Simulation summary

## tetragonal Cd₂SSe in P4/mmm, #123
WC results
remark: doubtful
density of electronic states g(E) within roughly 0.2 eV on either side of the Fermi level: 0.115 states/eV per atom

## tetragonal NbRu, at 12 GPa
PBEsol results
density of electronic states g(E) within roughly 0.2 eV on either side of the Fermi level: 1.104 states/eV per atom
Fermi-surface average of v_F: 4.895 10⁵ m/s

## tetragonal Co₂GeSi in P4/mmm, #123
PBE results
density of electronic states g(E) within roughly 0.2 eV on either side of the Fermi level: 0.750 states/eV per atom
Fermi-surface average of v_F: 2.965 10⁵ m/s
spin polarisation in the vicinity of the Fermi level: -51.38 %
largest local spin magnetic moment μ_spin: 0.706 μ_B

## CdGeH3F3 in Pmmm
PBEsol results
density of electronic states g(E) within roughly 0.2 eV on either side of the Fermi level: 0.100 states/eV per atom